DFT results

formula, symmetry, theory, optical absorption edge at 1 μm⁻¹ (direct transitions only) [eV], computed absorption edge offset above Eg [eV], optical absorption edge at 10 μm⁻¹ (direct transitions only) [eV], optical absorption coefficient for vertical transitions at a wavelength of 589 nm [per μm], photovoltaic efficiency limit of a 0.5 μm film from direct optical transitions [%]
PbHClF₂, No. 11, r²SCAN shifted to the HSE06 gap, 5.46, 0.25, 5.68, 0.00, 0.0